DFT results

When TiSiGe (space group Fdd2) is calculated with PET-MAD-S 1.6 (machine-learned potential), the energy of mixing from TiSi2 and TiGe2 in the Fddd structure is 24.07 meV/atom.